DFT results

the gas-phase dissociation AlMe(NH2)2⁺ → AlMe(NH2) + NH2⁺ by ωB97M-V//ωB97X-D3(BJ) (remark: not checked against measurements) -> dissociation energy (T = 0 K) 6.86 eV